Computed values

compound	case	functional	nearest surface Mo distance from adsorbate N [Å]	longest intra-adsorbate N-H bond length [Å]	adsorbate N–N bond length [Å]
CH₂CHCH₂-precovered Mo(321) (2.7 CH₂CHCH₂ per nm²) with adsorbed NH₂NH	supercell area of 1.11 nm²	rev-vdW-DF2	2.15	1.03	1.44